HfZr3O8 [P1, triclinic] by HSE06 (remark: doubtful: it includes the strain energy of another functional's geometry) => mixing enthalpy with respect to P21/c HfO2 and P21/c ZrO2 0.683 meV/atom